When ordered Al0.5In0.25Ga0.25Te (I222) is calculated with PBE (remark: doubtful: the cell and its end members may not have kept one structure), the energy of mixing ΔE_mix (reference states: In3GaTe4 and Al3GaTe4, both in space group I-42m) is -51.56 meV per atom.